First-principles data

crystal, symmetry, theory, density of states within about 0.2 eV of the Fermi energy [states/eV per atom], mean magnitude of the group velocity on the Fermi surface [10⁵ m/s]
AgCuAl, Imm2, PBEsol, 0.225, 10.96